Q: What does HSE06 (relaxed in HSE06) give for F-doped amorphous In-Ga-O (one F_O, In:Ga = 1:1) (O site with bonds to Ga (1.90, 1.92 Å) and In (2.24 Å) before defect formation, ε<sub>F</sub> at the CBM, μ = ½E(F<sub>2</sub>) and ½E(O<sub>2</sub>)) (remark: a learned potential made the glass; not checked against measurements; one site in one model; may include the glass's own relaxation)?
A: The formation energy (charge +1) is -0.90 eV.

Task: estimate the optB88-vdW//rev-vdW-DF2 result for CH<sub>3</sub>C(C)NC(ads) on (Al,Co)-terminated CoAl(110) with preadsorbed Al (14.3 nm⁻²) (slab cell with a surface area of 0.91 nm²) (remark: the same calculation in rev-vdW-DF2 missed its lab check on clean surfaces).
Answer: formation energy (against CH4(g), NH3(g) and H2(g)) 5.06 eV

Task: estimate the RPBE//rev-vdW-DF2 result for Si(CH<sub>3</sub>)<sub>3</sub>* on Al/Cu-terminated θ-CuAl<sub>2</sub>(101) (remark: the same calculation in rev-vdW-DF2 missed its lab check).
Answer: formation energy (against CH4(g), SiH4(g) and H2(g)) 1.23 eV

Q: What does rev-vdW-DF2 give for Rh(cyclo[CCHCHCHCH]) adsorbed on Al/Rh-terminated RhAl(110) precovered with 3.0 Cl per nm² (slab cell with a surface area of 1.01 nm²) (remark: this method missed its lab check on clean surfaces)?
A: The formation energy (against Rh(s), CH4(g) and H2(g)) is 6.03 eV.

Q: What does DD-PBE0 give for chlorine interstitial (Cl_i) in a-In-Ga-Zn-O with In:Ga:Zn = 2:1:1 (at a site where it rests at charge -1 as a chloride ion, with Cl bonded to Ga at 2.49 Å, In at 2.68 Å, In at 2.74 Å, In at 2.93 Å, Fermi level at the conduction band minimum, against ½Cl2) (remark: a learned potential made the glass; not checked against measurements; one site in one model; includes a lasting rearrangement of the glass)?
A: The formation energy (charge -1) is -0.70 eV.

Q: What does r2SCAN+rVV10//rev-vdW-DF2 give for CH<sub>3</sub>O adsorbed on Ir(111) with an O precoverage of 9.7 nm⁻² (slab cell with a surface area of 1.03 nm²) (remark: the same calculation in rev-vdW-DF2 missed its lab check on clean surfaces; the layer rearranges into a higher form than its reference, and a lower one may exist; the search may have missed a lower arrangement of the layer)?
A: The formation energy (against CH4(g), H2O(g) and H2(g)) is 1.62 eV and the change in adsorption energy from the clean surface (positive if weaker) is 0.53 eV.

Task: estimate the hybrid DFT (HSE06) result for an N vacancy near the interface of SiO2 on Si3N4 (model 2) (0.4 Å deep in a-SiO<sub>2</sub> from interface 2, bonded to 3 Si, for E<sub>F</sub> at the valence band edge of a-Si<sub>3</sub>N<sub>4</sub> and N<sub>2</sub> molecules as the reservoir) (remark: one site in one model; includes a wider rearrangement of the stack; the defect moves or rebonds away from this site; not checked against measurements).
Answer: formation energy (charge +1) 0.89 eV

Task: estimate the hybrid DFT (HSE06) result for Hf on Si's site near the interface of HfO2 on Si(001) (0.4 Å into the amorphous HfO2 from interface 2, the lower (001) face of Si against HfO2, at a site bonded to 2 O + 2 Si, Fermi level at the VBM of Si, against hcp Hf and Si) (remark: one site in one model; includes a wider rearrangement of the stack; not converged with the cell's size; a hybrid's energy for a metal is a doubtful reference; not checked against measurements).
Answer: formation energy (charge +2) -0.74 eV

Task: estimate the DFT (r2SCAN) result for an O vacancy near the interface of HfO2/SiO2 on Si(001) (1.8 Å into the amorphous HfO2 from interface 3, the second interface of SiO2 with HfO2, at a site bonded to 3 Hf, Fermi level at the VBM of Si, against O2 molecules) (remark: one site in one model; not checked against measurements).
Answer: formation energy (charge +1) 5.90 eV and formation energy (charge 0) 6.90 eV

Task: estimate the HSE06 (relaxed in HSE06) result for Cl at an interstitial site in amorphous In-Zn oxide (In:Zn = 1:5 at. ratio) (at a site where it rests at charge -1 as a chloride ion, with Cl bonded to Zn at 2.44 Å, Zn at 2.57 Å, Zn at 2.76 Å, In at 2.76 Å, Fermi level at the conduction band minimum, against ½Cl2) (remark: a learned potential made the glass; not checked against measurements; one site in one model).
Answer: formation energy (charge -1) -0.21 eV

Task: estimate the rev-vdW-DF2 result for C<sub>2</sub>H<sub>5</sub> on CO-precovered Mo(110) (10.7 CO/nm²) (slab cell with a surface area of 1.12 nm²) (remark: this method missed its lab check on clean surfaces).
Answer: formation energy (against CH4(g) and H2(g)) 1.42 eV and change in adsorption energy from the clean surface (positive if weaker) 1.02 eV

Task: estimate the rev-vdW-DF2 result for SiHCl<sub>2</sub> adsorbed at 0.7 iPr-DAD nm⁻² precoverage on the Si-terminated CoSi<sub>2</sub>(111) surface (1.49 nm² cell, iPr-dad: 1,4-diisopropyl-1,4-diazabutadiene) (remark: this method missed its lab check on clean surfaces).
Answer: formation energy (against HCl(g), SiH4(g) and H2(g)) -2.87 eV

Task: estimate the hybrid DFT (HSE06) result for one added water molecule (whole or as two hydroxyls) in amorphous In-Ga-Zn oxide (In:Ga:Zn = 1:1:4) (mean over sites beside voids, Fermi level at the conduction band minimum, against water vapour) (remark: a learned potential made the glass; not checked against measurements, and a related check on crystals missed; without dispersion).
Answer: formation energy (charge 0, as a whole molecule) -0.46 eV

Q: What does rev-vdW-DF2 give for CH3O adsorbed on Ru(10-15) precovered with 1.8 PhEt per nm² (1.69 nm² cell, PhEt: ethylbenzene) (remark: this method missed its lab check on clean surfaces)?
A: The formation energy (against CH4(g), H2O(g) and H2(g)) is 0.09 eV.

Q: What does DFT (r2SCAN) give for near-interface O interstitial in the m-HfO<sub>2</sub>(001)/a-SiO<sub>2</sub> stack (0.1 Å into the amorphous SiO2 from interface 2, bonded to 2 Si at charge 0, bonded to 2 Si at charge -2, Fermi level at the VBM of monoclinic HfO2, against O2 molecules) (remark: one site in one model; the defect moves or rebonds away from this site; its depth differs with its charge; not checked against measurements)?
A: The formation energy (charge -1) is 2.87 eV.

Task: estimate the DFT (r2SCAN) result for interstitial H near Si<sub>3</sub>N<sub>4</sub>-covered polar faces of Al<sub>0.25</sub>Ga<sub>0.75</sub>N (0.1 Å into the amorphous Si3N4 from interface 2, the N face, (000-1), of Al0.25Ga0.75N against Si3N4, bonded to 1 N at charge +1, bonded to 1 Si at charge -1, Fermi level at the VBM of Al0.25Ga0.75N, against H2 molecules) (remark: one site in one model; includes a wider rearrangement of the stack; its depth differs with its charge; not checked against measurements).
Answer: formation energy (charge -1) 3.19 eV

Q: What does rev-vdW-DF2 give for the CCHCHCHCC/Rh(100) adsorption system (remark: this method missed its lab check)?
A: The formation energy (against CH4(g) and H2(g)) is 5.60 eV.

Q: What does HISS give for interstitial O in amorphous In-Ga oxide (In:Ga = 1:5) (at a site where it rests at charge 0 as a peroxide ion, with O bonded to Ga at 2.00 Å, Ga at 2.09 Å, and O bonded to Ga at 1.87 Å, Ga at 1.99 Å, Fermi level at the conduction band minimum, against ½O2) (remark: a learned potential made the glass; not checked against measurements, and a related check on crystals missed; one site in one model)?
A: The formation energy (charge -2) is -2.50 eV.

Task: estimate the hybrid DFT (HSE06) result for vacant O site near the junction of SiO<sub>2</sub> with the (111) surface of Si (1.9 Å into the a-SiO<sub>2</sub> layer from interface 1, bonded to 2 Si, E<sub>F</sub> at E<sub>V</sub>(Si), reference: O<sub>2</sub> molecules) (remark: one site in one model; not checked against measurements).
Answer: formation energy (charge 0) 5.00 eV

Task: estimate the optB86b-vdW on r2SCAN geometries result for a neutral Ru vacancy in Ru2Al3 [I4/mmm] (remark: not checked against measurements).
Answer: formation energy (against bulk Ru) 2.38 eV

Q: What does hybrid DFT (HSE06) give for an Al vacancy near the interface of Al2O3 on Al0.25Ga0.75N(0001) (4.1 Å into the Al0.25Ga0.75N from interface 2, the N face, (000-1), of Al0.25Ga0.75N against Al2O3, at a site bonded to 4 N, Fermi level at the VBM of Al0.25Ga0.75N, against fcc Al) (remark: one site in one model; the defect moves or rebonds away from this site; not converged with the cell's size; a hybrid's energy for a metal is a doubtful reference; not checked against measurements)?
A: The formation energy (charge +4) is 6.39 eV.

Q: What does DFT (r2SCAN) give for interstitial F in amorphous Ga-Zn oxide (Ga:Zn = 2:1) (at a site where it rests at charge -1 as a fluoride ion, with F bonded to Ga at 1.84 Å, Fermi level at the conduction band minimum, against ½F2) (remark: a learned potential made the glass; not checked against measurements; one site in one model)?
A: The formation energy (charge -1) is -3.18 eV.

Task: estimate the rev-vdW-DF2 result for CH<sub>3</sub>C(CH<sub>3</sub>)NC(CH<sub>3</sub>)N(ads) on (Al,Ni)-terminated NiAl(110) with preadsorbed Al (12.8 nm⁻²) (slab cell with a surface area of 0.94 nm²) (remark: this method missed its lab check on clean surfaces).
Answer: formation energy (against CH4(g), NH3(g) and H2(g)) 3.80 eV and change in adsorption energy from the clean surface (positive if weaker) -0.60 eV

Task: estimate the hybrid DFT (HSE06) result for interstitial H near the interface of amorphous La2O3 on amorphous SiO2 (1.6 Å into the amorphous La2O3 from interface 2, bonded to 1 La + 1 O at charge +1, bonded to 4 La at charge -1, Fermi level at the VBM of amorphous La2O3, against H2 molecules) (remark: one site in one model; the H stays a proton, with its electrons on the stack's own atoms; not checked against measurements).
Answer: formation energy (charge 0) 0.79 eV